Q: What does rVV10 give for Sn2S3Te (P3m1)?
A: The mean density of states in a window of roughly ±0.2 eV centred on EF is 0.334 states/eV per atom.